Computed values

Within r2SCAN, NaSrWReO₈ (space group I-4) is found to have a volume per atom of 14 A^3/atom.
Within r2SCANh, Ag15CuGa8B8O32 (space group C2) is found to have a volume per atom of 11 A^3/atom.